Simulation summary

Within ωB97X-D3(BJ), the transition state of the gas-phase abstraction reaction between HfF4 and SiCl3 to give HfF3 and SiCl3F (S = 1/2 pathway) is found to have a distance between the Hf and F atoms of the bond being broken of 2.27 Å, a Mayer bond index of the breaking Hf···F bond of 0.29, an interatomic distance R(Si-F) of the incipient bond of 1.74 Å and a Mayer bond order of the developing silicon–fluorine bond of 0.76. Within TASK, a Si vacancy–H complex near the HfSiO4/Si(001) interface (3.1 Å below the upper HfSiO4/Si(001) interface (interface 1), in the Si) (remark: one site in one model; includes a wider rearrangement of the stack; the same calculation in HSE06 missed its lab check) is found to have a Fermi energy relative to the Si VBM at which charge states 0 and -1 are equally stable of 0.70 eV. Within r2SCAN+rVV10, one H2 molecule in Sc2O3 with an amorphous structure (most stable site in a single supercell, center 2.25 Å from the nearest unperturbed host atom, shortest guest–host distance d(H–O) = 2.06 Å) (remark: not checked against measurements; a learned potential made the glass; for the intact gas, which may also react with the glass) is found to have a ΔE_sol (free gas → dissolved state, negative if exothermic) of 0.10 eV and a ZPE correction to E_sol of 0.16 eV. Within PBEsol on r2SCAN geometries, an extra Ge atom in porous OSG (SiCOH) with CH3:Si = 2:3 (mean over the most stable site of each cell) (remark: not checked against measurements; the glass is a bond-switching model) is found to have an E(2+/0) - E_VBM of 1.51 eV. Within HSE06 on r2SCAN geometries, an O atom (bonded to 1 Ga and 3 Zn; 3.69 Å from the defect) at an O vacancy (charge +2; the missing O was bonded to 4 Zn; nearest metals Zn at 2.4 Å, Zn at 2.5 Å, Zn at 2.7 Å, Zn at 2.8 Å and Zn at 3.2 Å) in a-GaZnO (Ga:Zn = 1:2) (remark: such values missed their lab check; a learned potential made the glass) is found to have a ¹⁷O quadrupolar coupling constant C_Q of 2.73 MHz. An O atom (bonded to 1 Ga and 2 Zn; 3.77 Å from the defect) at an O vacancy holding one H (charge -1; as H on metal; the missing O was bonded to 1 In, 1 Ga and 2 Zn; nearest metals In at 1.7 Å, Zn at 2.1 Å, Zn at 2.2 Å, Ga at 2.6 Å and Ga at 3.5 Å) in In-Ga-Zn oxide (amorphous, 1:1:2 metal atomic ratio) was studied in DFT-r2SCAN (remark: such values missed their lab check; a learned potential made the glass; metals trap two of the electrons, and in HSE06 such forms are almost never as stable as charge +1), where its ¹⁷O quadrupolar coupling constant C_Q equals 3.68 MHz and its asymmetry ηQ of the quadrupole coupling tensor equals 0.84. Within DFT-HSE06, Hf on Y's site next to N on O's site in cubic Y2O3 (space group Ia-3) (in its lowest form at each charge) (remark: the supercell may bias an open shell's anisotropy; unreliable, as a carrier is only weakly bound; not checked against measurements) is found to have a biaxial strain coefficient of the defect formation energy ((001) plane, tensile positive), lowest value over all orientations, charge state -1, Fermi energy at the valence-band edge of 14 meV/%, an upper bound over defect orientations of the formation energy change per unit tensile biaxial strain in the (001) plane, charge -1, Fermi level at VBM of 27 meV/%, a strain derivative of the defect formation energy for uniaxial stress along [110] (tensile strain positive), charge state -1, EF at the VBM, minimum over defect orientations of -7 meV/% and a maximum strain derivative of the defect formation energy over orientations, uniaxial tension along [110], charge state -1, Fermi level at the VBM of 29 meV/%. Within RPBE, an isolated Bi adatom at the A step of stepped Co(0001) (square microfacet) (remark: the same calculation in r2SCAN+rVV10 missed its lab check on metal adatoms) is found to have an adsorption energy of the adatom attached to the step from the lower terrace, free-atom reference (negative = bound) of -3.585 eV. Within DFT-HSE06, an N vacancy near the interface of SiO2 on the polar faces of GaN (1.3 Å into the GaN from interface 1, the Ga face, (0001), of GaN against SiO2) (remark: one site in one model; a metastable level; the defect moves or rebonds away from this site; includes a wider rearrangement of the stack; an unsure charge correction; this method missed its lab check) is found to have a Fermi level position above the GaN VBM where the stable charge state changes between +3 and +2 of 2.35 eV and a Fermi level position above the GaN VBM where the stable charge state changes between +2 and +1 of 1.85 eV. Within rev-vdW-DF2 on r2SCAN+rVV10 geometries, one CH4 molecule in GeS2 with an amorphous structure (most stable site in a single supercell, center 3.28 Å from the nearest unperturbed host atom, shortest guest–host distance d(H–S) = 2.98 Å) (remark: not checked against measurements; a learned potential made the glass) is found to have a ΔE_sol (free gas → dissolved state, negative if exothermic) of -0.28 eV. The C–vacancy complex in Hf (space group #194) (vacancies in thermal equilibrium, CH4 and H2 partial pressures of 1 bar each, neglecting compound formation) was studied in DFT-r2SCAN (remark: not checked against measurements; a site further from the vacancy may bind it more; beyond the dilute limit, so only a formal value), where its log₁₀ solubility of C (C/host atomic ratio) at 800 °C equals -0.3. An O atom (bonded to 2 In and 2 Zn; 3.92 Å from the defect) at an O vacancy holding two H (charge +2; as one H on metal and a hydroxyl; the missing O was bonded to 1 In and 3 Zn; nearest metals Zn at 1.9 Å, Zn at 2.0 Å, In at 2.2 Å, Zn at 2.2 Å and Zn at 2.8 Å) in amorphous In-Zn oxide (In:Zn = 1:2) was studied in HSE06 on r2SCAN geometries (remark: such values missed their lab check; a learned potential made the glass), where its ¹⁷O quadrupolar coupling constant C_Q equals 1.25 MHz. Within DFT-r2SCAN, polar orthorhombic HfO2 (space group 29) with cation-site In at 6.25% and compensating O vacancies on 1.56% of the O sublattice (Hf30In2O63 SQS (one configuration), (001) film strained biaxially by -2%, collective polarization reversal, anions crossing the cation planes, Pbcm-mediated) (remark: the same calculation in r2SCAN+rVV10 missed its lab check; real films switch at far lower fields) is found to have an intrinsic switching field from the maximum slope of the energy path, forward of 23.2 MV/cm and a backward-switching intrinsic Ec, from the steepest gradient of the energy–polarization path of 22.0 MV/cm. wurtzite ZnO with 25% Mn on the cation sublattice (zero stress, single Zn36Mn12O48 SQS, homogeneous polarization switching via the nonpolar h-BN-like phase) was studied in DFT-r2SCAN (remark: not checked against measurements; an electronic state is unsure; a structure has almost no gap, so the k-mesh may be too coarse), where its polarization switching barrier equals 91.6 meV per formula unit and its total energy change on polarization reversal with the dopant configuration frozen equals 0.1 meV per formula unit. the step Si3H8* + I* → SiH3SiH2SiH2* + HI* on Si-terminated Mo3Si(110) at a pre-existing I coverage of 5.9 per nm² (supercell area of 1.35 nm²) was studied in harmonic transition-state theory on r2SCAN+rVV10//rev-vdW-DF2 (remark: the same calculation in rev-vdW-DF2 missed its lab check on clean surfaces' barriers; the layer rearranges into a higher form than its reference, and a lower one may exist), where its log10 of the reverse rate constant in s⁻¹ at 300 °C, per site at unit coverages equals -2.5. An O atom (of a hydroxyl; neighbours Ga at 2.02 Å (which has 5 O), Ga at 2.15 Å (5 O), In at 2.32 Å (6 O); H at 0.991 Å; 0.99 Å from the defect) at interstitial H (charge +1; as a hydroxyl; nearest metals Ga at 2.5 Å, Ga at 2.6 Å, In at 2.8 Å, Ga at 2.8 Å and Ga at 2.8 Å) in a-InGaO (In:Ga = 1:5) was studied in r2SCAN with half a core hole (remark: such values missed their lab check; a learned potential made the glass; includes a lasting rearrangement of the glass), where its O K-edge absorption onset shift relative to the same atom without the defect equals 1.61 eV and its O K-edge XANES centroid shift (same atom, with defect minus without) equals 0.88 eV. Hf on Si's site next to interstitial Na in α-quartz SiO2 (space group P3221) (in its lowest form at each charge) was studied in DD-r2SCAN (remark: not checked against measurements), where its defect relaxation volume in charge state +1 at EF = E_VBM equals 36.9 Å^3, its relaxation volume for q = +1, EF at the CBM equals 57.6 Å^3, its ∂E^f/∂ε_biax, (001) plane, tensile ε > 0, q = +1, EF = VBM equals -162 meV/%, its strain derivative of the defect formation energy for uniaxial stress along [100] (tensile strain positive), charge state +1, EF at the VBM, minimum over defect orientations equals -114 meV/% and its maximum strain derivative of the defect formation energy over orientations, uniaxial tension along [100], charge state +1, Fermi level at the VBM equals 16 meV/%. Within LAK on r2SCAN geometries, an O atom (neighbours Zn at 1.95 Å (which has 4 O), Zn at 2.04 Å (3 O), Zn at 2.05 Å (4 O), In at 2.14 Å (5 O); 2.53 Å from the defect) at an O vacancy holding one H (charge +1; as H on metal; the missing O was bonded to 1 In and 3 Zn; nearest metals Zn at 1.8 Å, Zn at 1.8 Å, Zn at 2.0 Å, In at 2.4 Å and Ga at 3.6 Å) in amorphous In-Ga-Zn oxide (In:Ga:Zn = 1:1:4) (remark: such values missed their lab check; a learned potential made the glass) is found to have a ¹⁷O quadrupolar coupling constant C_Q of -2.16 MHz and an asymmetry ηQ of the quadrupole coupling tensor of 0.68. Within PBEsol on HSE06 geometries, an Au_Si-Sb_Si pair in diamond cubic Si (space group #227) (charge 0, spin 1, about C3v symmetry, nucleus: Si with 4 Si at 2.36 Å, 5.9 Å from the atom with the most spin, mean of 6 alike) (remark: the ground state is unsure) is found to have a local spin population from Voronoi analysis of 0.034 electrons. Au at the Σ5 (210)/[001] symmetric tilt GB in body-centred cubic Mo (solute coverage of one atom per 0.89 nm²) was studied in DFT-r2SCAN (remark: only its sign was checked against measurements), where its change in Griffith work of interfacial separation per solute atom (Rice-Wang, negative if embrittling), solute at the energetically preferred site on either fracture surface equals -1.26 eV and its change in work of separation per unit area (solute at its most stable site on either fracture surface) equals -0.23 J/m². Within r2SCAN on HSE06 geometries, a Ge_Al-Zr_Al pair in sapphire (Al2O3) (charge -1, spin 1/2, about C3 symmetry, nucleus: Zr with 6 O at 2.01 to 2.18 Å, part of the defect, 2.68 Å from the atom with the most spin) (remark: the isotropic part is numerically unsure by about 3 MHz; the isotropic part lacks core polarization; in a test radical the isotropic part was over 25% off the all-electron value) is found to have a ⁹¹Zr isotropic hyperfine coupling constant of -32.1 MHz. Within DFT-PBEsol, a random distribution of Mg on the Rh sublattice of Rh (space group #225) (5.8 for every 100 atomic sites of the perfect crystal) is found to have a Fermi-level DOS per atom of 1.2 states/(eV atom). Within DFT-r2SCAN, a Ti_Hf-H_i pair in ferroelectric orthorhombic HfO2 (most stable geometry for each charge state) (remark: the supercell may bias an open shell's anisotropy; not checked against measurements) is found to have a rate of change of formation energy with (001) in-plane biaxial tensile strain at charge 0 of 25 meV/% and a strain derivative of the defect formation energy under uniaxial tension along [100], charge state 0 of 9 meV/%. An O atom (bonded to 3 In and 1 Zn; 3.60 Å from the defect) at an O vacancy (charge +2; the missing O was bonded to 4 In; nearest metals In at 2.1 Å, In at 2.4 Å, In at 2.6 Å, In at 3.1 Å and In at 3.1 Å) in a-InZnO (In:Zn = 5:1) was studied in HSE06 on r2SCAN geometries (remark: such values missed their lab check; a learned potential made the glass), where its ¹⁷O quadrupolar coupling constant C_Q equals 2.23 MHz. Within DFT-HSE06, a Cl_Sb center in ordered AlSb0.75As0.25 (space group #215) (ordered alloy) (remark: spin-orbit coupling matters here, and is left out) is found to have an E(2+/0) - E_VBM of 0.71 eV and an E_CBM - E(2+/0) of 0.72 eV. Within DFT-r2SCAN, a B_Mg-B_Mg pair in MgO (space group #225) (charge +2, atom: O with 1 B at 1.38 Å and 3 Mg at 2.07 to 2.15 Å, 1.4 Å from the defect) is found to have a ground-state partial charge on oxygen from Bader analysis of -1.64 e and a Δq_Bader(O) relative to the pristine bulk of 0.03 e. Within ωB97X-D3(BJ), gaseous LaCl2(OEt)⁺ (doublet, cation of: dichloro(ethoxo)lanthanum) is found to have a centre-to-ligand La–Cl distance of 2.525 Å, an interatomic distance d(La-O) of 2.450 Å, a chlorine–lanthanum–chlorine angle of 111 degrees, a minimum bond angle θ(Cl–La–O) of 95 degrees and a θ_max(Cl–La–O) of 96 degrees. A C atom (in C2H6N; bonded to 3 H and N; C-N 1.46 Å) of reacted Sn(NMe2)4 (split into C4H12N2Sn (on Al and N), C2H6N (on Al and N) and C2H6N (on Al)) on bare AlN (10-10) substrate (θ = 0.59 nm⁻²) was studied in r2SCAN on r2SCAN+rVV10 geometries (remark: other products may be lower), where its initial-state Bader charge of C (no core hole) equals 0.39 e, its C Bader charge (core-hole state, incl. hole charge) equals -0.76 e and its ΔN_Bader of the adsorbate (core-hole state minus ground state, overestimates charge transfer) equals 0.14. Within r2SCAN on HSE06 geometries, an Al_Zr-Al_Zr pair in monoclinic ZrO2 (charge -1, spin 1/2, about C1 symmetry, nucleus: Zr with 7 O at 2.09 to 2.25 Å, 3.42 Å from the atom with the most spin) (remark: this charge is never the stable one) is found to have a local spin population from Voronoi analysis of -0.003 electrons. the reaction TiCp(NH)Cl3* → Ti(HCl)CpNCl2* on N/Ti-terminated TiN(100) was studied in optB88-vdW//rev-vdW-DF2 (remark: this method puts whole depositions too far uphill), where its reaction energy with each species adsorbed separately equals 1.90 eV. Within DD-PBE0 on HSE06 geometries, O on N's site next to O on N's site in h-BN (space group P63/mmc) (at the measured lattice, charge -1, spin 1/2, about C1 symmetry, nucleus: O with 2 B at 1.37 Å, part of the defect, 2.56 Å from the atom with the most spin) is found to have an a_iso(¹⁷O) of -4.06 MHz, an electron–nuclear dipolar coupling constant T for ¹⁷O (A∥ = A_iso + 2T) of -0.69 MHz and a local spin population from Voronoi analysis of 0.008 electrons. Within r2SCAN ΔSCF on r2SCAN+rVV10 geometries, a surface Al atom (bonded to 6 Ni and 4 Al, and to O of the adsorbate; 0.1 Å above the adsorbate-free surface's top heavy atom) beside intact adsorbed phenol on bare NiAl (110) substrate (θ = 1.08 nm⁻²) (remark: its lab check passed, but had no case like this) is found to have an aluminum 2p3/2 core-electron binding energy shift (ΔCEBE) from the same level in the substrate of 0.30 eV, an initial-state term of ΔEB(Al 2p3/2) relative to the substrate line of 0.50 eV and a final-state contribution to the Al 2p3/2 core-level shift relative to the substrate peak of -0.20 eV.